First-principles data

1. smithsonite (ZnCO$_3$), (0001) plane strained biaxially by -0.8%: DFT (PBEsol) lowest zone-center optical phonon frequency (negative if imaginary) 148.7 1/cm, average high-frequency dielectric constant 3.510, mean long-wavelength refractive index 1.873, signed birefringence (n$_ε$ − n$_ω$) -0.244 [experimental value: unstrained ZnCO3 (R-3c): refractive index = 1.7; unstrained ZnCO3 (smithsonite, R-3c): size of the birefringence = 0.23 (at 589 nm)]
2. ordered W$_{0.5}$Mo$_{0.5}$S$_{1.5}$Te$_{0.5}$ (space group P3m1), (0001) plane strained biaxially by -0.8%: PBE+D3(BJ) cell volume per atom 18.7 Å³/atom